Q: What does MS2 give for hexagonal SiGe in #194?
A: The density of states within about 0.2 eV of the Fermi level is 0.354 states/eV per atom and the mean Fermi velocity is 11.38 10⁵ m/s.

Q: What does DFT-r2SCAN give for orthorhombic YAg in #63 (on the lattice of CaAg)?
A: The density of states within about 0.2 eV of the Fermi level is 1.043 states/eV per atom and the mean Fermi velocity is 3.405 10⁵ m/s.